First-principles data

[MS0] Zn6S3Se2Te in R3m, no. 160: reciprocal of the direction-averaged inverse hole effective mass = 0.308 m_0